With TM, we obtain for the point defect Zn_Au in BaAuGe (space group P6₃/mmc) (1 of 8 replaced) (remark: doubtful: it includes the strain energy of another functional's geometry) a substitution energy of 0.25 eV.